When the LaMgO6SrTa (111) surface [P21] is calculated with DFT-r2SCAN, the surface energy is 1.4 J/m².
We ran DFT-r2SCAN on the Ag3CaO12V2Zn2 (100) surface [Pn-3] and found that its surface energy is 0.8 J/m².
We ran DFT-r2SCAN on the Ge3Pr3Sm2 (0001) surface [P63/mcm] and found that its surface energy is 0.9 J/m².
When the FPSrZn (102) surface [P4/nmm] is calculated with DFT-r2SCAN, the surface energy is 0.6 J/m².
We ran DFT-r2SCAN on the Ba2Ca3N6Si2 (001) surface [C2/m] (remark: may be polar) and found that its surface energy is 1.7 J/m².
We ran DFT-r2SCAN on the GeSc3Se2 (105) surface [Immm] and found that its surface energy is 0.7 J/m².
When the Ba2GaO6Sb (110) surface [Fm-3m] is calculated with DFT-r2SCAN, the surface energy is 1.2 J/m².
When the Ir2La3Y (0001) surface [R-3m] is calculated with DFT-r2SCAN, the surface energy is 0.3 J/m².
When the (201) surface of As2Se2S [C2/m] is calculated with r²SCAN+rVV10, the surface energy is 0.2 J/m².
We ran DFT-r2SCAN on the (111) surface of Mn3Co20B6 [Fm-3m] and found that its surface energy is 2.4 J/m².
We ran DFT-r2SCAN on the GeSiZr6 (111) surface [P-4] and found that its surface energy is 1.9 J/m².
When the (102) surface of V7Mn6Fe2 [P2/m] is calculated with DFT-r2SCAN, the surface energy is 2.3 J/m².
When the Gd4IrTe3 (01-18) surface [R-3m] is calculated with r²SCAN+rVV10, the surface energy is 0.8 J/m².
We ran DFT-r2SCAN on the CoGeNi6 (111) surface [Fm-3m] and found that its surface energy is 1.9 J/m².
We ran DFT-r2SCAN on the (10-11) surface of Cu3Be8Al [R3m] and found that its surface energy is 2.1 J/m².
We ran DFT-r2SCAN on the BiKNa11Nb3O16 (110) surface [Cm] and found that its surface energy is 0.9 J/m².
When the F6H3Ir (100) surface [Im-3] is calculated with r²SCAN+rVV10, the surface energy is 0.1 J/m².
We ran DFT-r2SCAN on the (-111) surface of Co9Ga8Sb2 [P-1] and found that its surface energy is 1.2 J/m².
We ran DFT-r2SCAN on the As2Cu2Hf (01-13) surface [P-3m1] and found that its surface energy is 0.6 J/m².
When the (10-11) surface of Ti3MoC4 [P63/mmc] is calculated with DFT-r2SCAN, the surface energy is 3.0 J/m².
When the Nb3Re5Ta2 (105) surface [P4/mmm] is calculated with DFT-r2SCAN, the surface energy is 3.3 J/m².
We ran DFT-r2SCAN on the CaMoN4Ti2 (10-10) surface [P63/mmc] and found that its surface energy is 1.1 J/m².
When the lanthanum disilicide (21-31) surface [P6/mmm] is calculated with r²SCAN+rVV10, the surface energy is 1.0 J/m².
We ran DFT-r2SCAN on the (10-12) surface of Hf3CoIrCuInSb2 [P3m1] (no spin) (remark: may be polar) and found that its surface energy is 1.9 J/m².
We ran r²SCAN+rVV10 on the AgCuI2 (110) surface [I-42d] (remark: perhaps lowered by a distortion) and found that its surface energy is 0.2 J/m².
When the Al2CHg3 (10-11) surface [P63/mmc] is calculated with DFT-r2SCAN, the surface energy is 0.7 J/m².
When the (100) surface of CaPd9Hg2 [Fmmm] is calculated with DFT-r2SCAN, the surface energy is 1.3 J/m².
We ran DFT-r2SCAN on the BBi18CIn4Zr30 (0001) surface [P31m] and found that its surface energy is 1.0 J/m².
We ran DFT-r2SCAN on the LaMgO6TaZn (001) surface [P42/n] and found that its surface energy is 1.4 J/m².
We ran DFT-r2SCAN on the (20-3) surface of Ti8TaW11N20 [Pm] and found that its surface energy is 2.7 J/m².
We ran DFT-r2SCAN on the AcCoSi (210) surface [P213] (without spin polarization) and found that its surface energy is 1.3 J/m².
We ran DFT-r2SCAN on the BaBe3O4 (10-10) surface [P-62c] and found that its surface energy is 1.2 J/m².